Computed values

Compound, Case, Method, Remark, Zn 2p3/2 XPS binding energy referred to the vacuum level of the surface before adsorption and calibrated to a single measured peak [eV]
bare a-InGaZnO4, "surface Zn atom (bonded to 3 O, and to O of the adsorbate; 1.5 Å below the adsorbate-free surface's top heavy atom) beside reacted H2O2 (split into HO2 (on Zn) and H (on O)), coverage 0.86 per nm²", HSE06 ΔSCF on r2SCAN+rVV10 geometries, "its lab check passed, but had no case like this; one small patch, and a learned potential made the glass; its calibration, in a metal, may not carry over; other products may be lower", 1027.40